DFT results

crystal	symmetry	system	theory	remark	result
non-crystalline In-Zn oxide of metal composition In:Zn = 1:3	-	O atom (bonded to 1 In and 3 Zn; 3.72 Å from the defect) at interstitial H (charge -1; as a hydroxyl; nearest metals Zn at 2.4 Å, Zn at 2.4 Å, In at 2.5 Å, In at 2.6 Å and Zn at 3.4 Å)	LAK on r2SCAN geometries	such values missed their lab check; a learned potential made the glass; it may ionize in a larger cell; metals trap two of the electrons, and in HSE06 such forms are almost never as stable as charge +1; the sign means little, as η is near 1	¹⁷O quadrupole coupling C_Q (eQV_zz/h) -1.30 MHz
bare Ag(111)	-	ordered monolayer of the thiol C6H6S (R-SH → RS* + ½ H2, R = phenyl)	optB88-vdW on rev-vdW-DF2 geometries	this kind of calculation missed its lab check; without the metal adatoms that real thiolates bind	most favourable monolayer density in terms of energy per molecule (of 3.47, 3.97 and 4.63) 3.47 molecules/nm²
reaction Al(CH3CH(CH2)CH3)Br2* → AlBr2* + CH3CH(CH2)CH3* on Al/Sc-terminated Al3Sc(111)	-	-	rev-vdW-DF2	this method missed its lab check	forward activation barrier from the adsorbed reactant 1.06 eV; apparent activation barrier, referenced to the gas-phase reactant -1.06 eV
amorphous SiO2 with a methylated surface, used as a model of SiOCH, having 2.8 Si-CH3 and 1.4 OH per square nanometer	-	H2O adsorbed on a full inhibitor layer of butylphosphonic acid (bound by BuPO3H2 + OH* → PC4H10O3* + H2O; 0.7 per nm²), simulation cell cross-section 1.45 nm²	transition-state theory on HSE06-D3(BJ)//r2SCAN+rVV10	r2SCAN+rVV10 missed its lab check on layers' densities and losses; one patch of a glass that a learned potential made; the slab may have a lower form	activation energy for molecular desorption from the Arrhenius equation at 250 °C 0.40 eV; log10 of the molecular desorption rate constant in s⁻¹ at 150 °C 11.0; log10 of the molecular desorption rate constant in s⁻¹ at 250 °C 12.0; log10 of the molecular desorption rate constant in s⁻¹ at 350 °C 12.6; log10 of the molecular desorption rate constant in s⁻¹ at 450 °C 13.0
the gas-phase dissociative electron attachment e⁻ + P(vinyl) → P + C2H3⁻	-	-	CCSD(T)//ωB97X-D3(BJ)	not checked against measurements	thermochemical threshold E_th(0 K) 2.87 eV
Cl interstitial in amorphous In-Ga-Zn-O (In:Ga:Zn = 5:1:3)	-	site where the -1 charge state is a chloride anion, Cl coordinated to three In atoms at 2.71, 2.76 and 2.85 Å, E_F at the conduction band edge, with respect to 1/2 Cl2	HISS	a learned potential made the glass; not checked against measurements; one site in one model	energy required to form the defect in charge state -1 -1.79 eV
gaseous C2HF5	-	name: pentafluoroethane	ωB97M-V//ωB97X-D3(BJ)	the ion is at best metastable	C 2p content of the strongly stretched anion's excess-electron orbital 54 %; F 2p content of the strongly stretched anion's excess-electron orbital 37 %; share of the extra electron's orbital in the much stretched anion that lies outside the free atoms' occupied shells 4 %; root-mean-square radius of the extra electron's orbital in the much stretched anion 1.5 Å
elementary step CH3F* + * → CH3* + F* on Ru(0001)	-	-	rev-vdW-DF2	this method missed its lab check	forward activation barrier from the adsorbed reactant 1.32 eV; apparent activation barrier, referenced to the gas-phase reactant 1.04 eV
Mo	#229	unsupported 2.9-nm-thick nanosheet with (110) faces, made, 13 monolayers, 300 K, transport along [1-1-1]	PBEsol on rescaled r2SCAN geometries	not checked against measurements	conductance per unit width in the ballistic limit (Fermi energy shifted by -0.2 eV) 46.0 G₀/nm; conductance per unit width in the ballistic limit (Fermi energy shifted by -0.1 eV) 47.7 G₀/nm; conductance per unit width in the ballistic limit (Fermi energy shifted by +0.1 eV) 52.2 G₀/nm; conductance per unit width in the ballistic limit (Fermi energy shifted by +0.2 eV) 56.4 G₀/nm
TiN(111), with a full layer of O in the places of the next N, and H on one O in three versus methylated amorphous SiO2 (a model of SiOCH), with 2.8 Si-CH3 and 1.4 OH per nm²	-	initial uptake of bis(ethylcyclopentadienyl)ruthenium after the inhibitor bis(dimethylamino)dimethylsilane (100 Pa; a layer with a one-molecule gap in each cell wherever it stays, which leaves SiOCH with none), precursor pressure of 10 Pa	transition-state theory on r2SCAN+rVV10 (no better than guessing on published processes)	this method missed its lab check on sticking probabilities; first steps on ideal surfaces, not a film's selectivity; one patch of a glass that a learned potential made; the slab may have a lower form; this approach missed its lab check on selectivity; uptake on SiOCH may be too high; uptake on oxidised TiN is rough	log10 of the uptake rate on oxidised TiN over that on SiOCH at 250 °C 4.3; log10 of the uptake rate on oxidised TiN over that on SiOCH at 350 °C 2.8
am-Al2O3 with 7.2 F per nm² of surface	-	reaction Al(NMe2)2* + F* → Al vacancy + AlF(NMe2)2(g) at a top Al atom (originally bonded to 2 O and 2 F), 1.11 nm^2 surface supercell	RPBE//r2SCAN+rVV10	not checked against measurements; a state may be metastable; one patch of a glass that a learned potential made; the surface is metastable, as it has a lower form	desorption energy of the volatile etch product 1.39 eV
the aqueous cleavage of the Si-Si bond of Si(OH)3-SiH3 (a cluster model of silicon) by F⁻	-	4 further explicit waters, etchant at 1 mol/L, associative path	LC-ωPBE-D3(BJ)/SMD//B3LYP-D4	this method missed its lab check	ΔG(separated reactants → product complex) at 25 °C -78.5 kJ mol⁻¹
sublimation 1/2 Al2(NHtBu)2Cl4(s) → AlC4Cl2H10N(g)	-	molecular crystal, space group P21/c, Z = 2 in the primitive cell, hypothetical structure based on the Ga analogue	rev-vdW-DF2	this method missed its lab check on differences between like compounds; this functional's sublimation energies depend on the pseudopotentials	ΔE_sub (static, no vibrations) 198.8 kJ mol⁻¹; ΔH_sub(298 K) 192.7 kJ mol⁻¹
a-InGaZnO4 model prepared by cooling at 270 K/ps	-	O atom (bonded to 2 In and 1 Ga; 3.30 Å from the defect) at interstitial H (charge +1; as a hydroxyl; nearest metals Zn at 2.5 Å, In at 2.8 Å, In at 2.8 Å, Ga at 3.0 Å and In at 3.1 Å)	LAK on r2SCAN geometries	such values missed their lab check; a learned potential made the glass	¹⁷O quadrupole coupling C_Q (eQV_zz/h) 4.61 MHz
dipolar dissociation (DD) channel e⁻ + RhI(CO)3 → I⁻ + [Rh(CO)3]⁺ + e⁻ (gas phase)	-	-	CCSD(T)//ωB97X-D3(BJ)	not checked against measurements	thermochemical threshold E_th(0 K) 7.22 eV
peroxy linkage formed by self-trapped holes (charge state +2) in an amorphous oxide of In and Zn in the atomic ratio 1:2	-	on atoms within a few Å of an O site at the top of the valence band, originally bonded to Zn at 1.99 Å, In at 2.12 Å, In at 2.41 Å, Zn at 2.49 Å	DD-PBE0	a learned potential made the glass; not checked against measurements, and a related check on crystals missed; a single hole may be bound too weakly; one site in one model; includes a lasting rearrangement of the glass; a lower form of another sort isn't counted	defect correlation energy U_eff -0.93 eV
amorphous In-Ga-Zn oxide (In:Ga:Zn = 4:2:3)	-	Zn atom (bonded to 5 O; to 4 O without the defect; 3.64 Å from the defect) at interstitial H (charge -1; as H on metal; nearest metals In at 1.7 Å, In at 2.1 Å, Zn at 2.9 Å, Ga at 3.0 Å and In at 3.1 Å)	HSE06 on r2SCAN geometries	such values missed their lab check; a learned potential made the glass; usually not the lowest form at this charge	QCC C_Q for Zn-67 20.2 MHz
amorphous In-Ga oxide (In:Ga = 1:2)	-	O atom (bonded to 2 In and 1 Ga; 2.81 Å from the defect) at an O vacancy (charge 0; the missing O was bonded to 1 In and 2 Ga; nearest metals Ga at 1.6 Å, Ga at 1.8 Å, In at 2.2 Å, Ga at 3.2 Å and Ga at 3.5 Å)	r2SCAN	such values missed their lab check; a learned potential made the glass	¹⁷O quadrupole coupling C_Q (eQV_zz/h) 3.80 MHz; quadrupole asymmetry parameter η 0.26
gas-phase reaction MoF5(OEt) → MoF5 + OEt	-	-	CCSD(T)//PBE0-D3(BJ)	not checked against measurements	bond dissociation energy at 298 K (as an enthalpy) 275.9 kJ mol⁻¹
gaseous HfCp(NH2)3⁻	-	doublet, anion of: triamido(cyclopentadienyl)hafnium	ωB97X-D3(BJ)	the ion is at best metastable	shortest Hf–C bond length (central atom to ligand) 2.526 Å; maximum Hf–C distance (central atom to ligand) 2.618 Å; shortest Hf–N bond length (central atom to ligand) 2.132 Å; maximum Hf–N distance (central atom to ligand) 2.139 Å; smallest Cp(centroid)–Hf–N angle 102 degrees; θ_max(Cp–Hf–N) 169 degrees
decomposition of surface-bound N2 to 2 surface-bound nitrogen atoms on the Co(0001) facet	-	-	optB88-vdW//rev-vdW-DF2	the same calculation in rev-vdW-DF2 missed its lab check	forward activation barrier from the adsorbed reactant 1.74 eV; apparent activation barrier, referenced to the gas-phase reactant 1.16 eV
[Au(C6H5N3)(OH)(H2O)2]²⁺(aq)	-	square planar, singlet, ligand bound by 1 ring N, protonated at ring N; ligand, in any protonation state: benzotriazole	B3LYP-D4/C-PCM with 12 explicit outer waters	-	average distance from gold to the nitrogen donor in the ligand's ring 1.995 Å; mean bond length ⟨Au–OH⟩ 1.960 Å; mean Au–O(H2O) bond length 2.029 Å; hydrogen-bond number N_HB (donor: solute, acceptor: outer waters) 6; hydrogen-bond number N_HB (donor: outer waters, acceptor: solute) 1
H3PO4-mediated water attack that cleaves the Si–O bond of Si(OSiH3)2(CH3)-OSiH3 (a molecular model of a low-κ organosilicate) in aqueous solution	-	3 extra explicit H2O, [etchant] = 1 M, associative pathway	ωB97M-V/C-PCM//B3LYP-D4	this method missed its lab check	overall free-energy barrier ΔG‡ (25 °C, largest climb from the reactants or any earlier minimum) 117.5 kJ mol⁻¹; decadic logarithm of the Eyring–Polanyi rate per bond in s⁻¹ at 25 °C with etchant at 1 mol dm⁻³ -7.8
MoSi2	-	(2 2 -1) free surface, C11b structure, unreconstructed, vicinal to (110), lowest-energy edge termination in PBEsol at midway chemical potentials, whose least coordinated atom is Si with 5 neighbours, with 1 more Si atom per period than the crystal and its terraces would have	RPBE on rescaled PBEsol geometries	not checked against measurements	work function 4.12 eV
zinc blende GaP	#216	Tc dopant on a Ga site, M_tot = 1 μ_B at q = +1, M_tot = 0 μ_B at q = 0	HISS	-	configuration coordinate displacement ΔQ for the +1/0 transition 1.03 amu^½ Å; largest atomic displacement between the +1 and 0 charge states 0.03 Å
dangling bond on a Si atom bound to one other Si and two O atoms in the vicinity of the SiO2 interface on (110) Si0.75Ge0.25 pseudomorphic to Si	-	1.4 Å into the amorphous SiO2 from interface 1, total charge 0, reaction: Si-H + HF → Si-F + H2	RPBE	one path at one site in one model; not checked against measurements	energy of the initial state with respect to a lone neutral passivated site and a free HF molecule 0.10 eV; energy of the activated complex (ref. charge-neutral passivated site alone and free HF) 1.58 eV; reaction energy from isolated reactants to isolated products -1.19 eV
gas-phase reaction Se(NHtBu)2 → Se(NH2)(NHtBu) + Me2C=CH2	-	-	transition-state theory on r2SCAN-D4//PBE0-D3(BJ)	not checked against measurements	log10 of the high-pressure-limit unimolecular rate constant k∞ in s⁻¹ at 200 °C -13.5; log10 of the high-pressure-limit unimolecular rate constant k∞ in s⁻¹ at 300 °C -8.7; log10 of the high-pressure-limit unimolecular rate constant k∞ in s⁻¹ at 400 °C -5.4
4H-SiC	-	Na interstitial	r2SCAN	-	QTAIM charge of the Na atom with the defect in the +1 charge state 0.75 e
Si3Ge (P-4m2) with P on 6.25% of the Ge sites (7.5×10²⁰ cm⁻³)	-	ordered alloy, periodic array of neutral dopants, at the undoped r2SCAN lattice, no spin-orbit coupling	TASK on r2SCAN geometries	not checked against measurements	E_F − E_C (rigid-band approximation, undoped host at the same electron concentration) 0.456 eV; N(E_F) of the undoped host with rigid bands filled to the same electron concentration 4e+21 per eV per cm³
wurtzite AlN	-	N vacancy defect adjacent to a B dopant on an Al site, charge +3, atom: N with 1 B at 1.53 Å and 3 Al at 1.97 to 1.98 Å, 1.5 Å from the defect	r2SCAN	-	ground-state Bader charge of N -2.34 e; change in N Bader charge relative to the perfect crystal 0.06 e
fcc Ir(111) / 1 atomic plane of bcc W(110) / fcc Ir(111) junction	-	layers named in order from the bottom, domain matching 15:14:15 in surface cells, strain within 1.8%, close-packed rows offset in azimuth by 11° then 11° relative to the preceding layer, one lead twinned relative to the other	r2SCAN + Landauer transport	this method missed its lab check on sharp joins of pure metals; an idealized interface; a layer is distorted or partly rebuilt	specific resistance 1.02 fΩ m²; average reflection probability R 65.8 %; Landauer conductance per unit area 0.6434 ×10¹⁵ S/m²
rocksalt-structured Al0.83Sc0.17N with substitutional Gd at a cation fraction of 8.33%	-	fully relaxed, single Al36Sc8Gd4N48 SQS	HSE06 on r2SCAN+rVV10 geometries	the same calculation in r2SCAN+rVV10 missed its lab check	relative energy (wurtzite phase = 0) 270.3 meV per formula unit